DFT results

## HfS3 (hafnium trisulphide) (P21/m), -3% uniaxial strain along [100]
LDA results
conduction-band effective mass: 0.59 m₀

## Cd2Zn2TeS3 (Cm)
LDA+U results
conduction-band effective mass: 0.11 m₀

## CBrN (Imm2)
LDA results
conduction-band effective mass: 0.77 m₀

## O (oxygen) (C2/m)
r2SCAN results
remark: doubtful
conduction-band effective mass: 1.46 m₀

## KGeP (P63mc)
HLE16 results
conduction-band effective mass: 0.19 m₀

## C4H5N3O5 (P-1)
r2SCAN+D3(BJ) results
remark: doubtful
conduction-band effective mass: 4.84 m₀

## Zr3Pt4As4 (I-42m)
PBEsol results
conduction-band effective mass: 0.13 m₀

## SnSiO4 (Cc)
SCAN results
conduction-band effective mass: 0.51 m₀

## LiLu2NbO6 (P21/c), -1.6% biaxial strain in the (010) plane
HSE06 results
conduction-band effective mass: 1.17 m₀

## ScInS2 (R3m)
vdW-DF2 results
conduction-band effective mass: 0.48 m₀

## CuAl2SbSe2 (I-4m2)
HSE06 results
conduction-band effective mass: 0.17 m₀

## TiPt2S3Se3 (R3)
r2SCAN+rVV10 results
conduction-band effective mass: 1.69 m₀

## Bi2Te3 (dibismuth tritelluride) (P-3m1), -2% biaxial strain in the (0001) plane
GLLB-SC results
conduction-band effective mass: 0.15 m₀
experimental value: unstrained Bi2Te3 (tetradymite, R-3m): electron mass 0.58 m_e (density-of-states)

## Gd2CN2O2 (P-3m1), +1.5% biaxial strain in the (0001) plane, other dimensions held
HSE06 results
conduction-band effective mass: 0.72 m₀

## scheelite-type yttrium vanadate
r2SCAN results
remark: doubtful
conduction-band effective mass: 3.17 m₀

## C4H8N2O2Se (P-1), -3% uniaxial strain along [010]
r2SCAN+D3(BJ) results
remark: doubtful
conduction-band effective mass: 3.72 m₀

## C10H10Br4N2Pt (C2/m)
rVV10 results
conduction-band effective mass: 2.75 m₀

## BeAs2 (C2/c), at 8 GPa
PBEsol results
remark: doubtful: the gap is so narrow that the bands may be inverted
conduction-band effective mass: 0.36 m₀

## C4H12F4O2S2Sn2 (P-1), at 4.5 GPa
rVV10 results
conduction-band effective mass: 1.37 m₀

## C4H5BrClN3 (P-1)
TASK results
remark: doubtful
conduction-band effective mass: 5.82 m₀

## Ag2ZnI4 (silver zinc iodide) (Aem2)
PBEsol results
conduction-band effective mass: 0.22 m₀

## AgHgPS2O2 (C2)
SG4 results
conduction-band effective mass: 0.33 m₀

## Y4SiO8 (C2/m), at 6 GPa
r2SCAN results
conduction-band effective mass: 0.60 m₀

## alpha-stannous selenide (Pnma)
rev-vdW-DF2 results
conduction-band effective mass: 0.16 m₀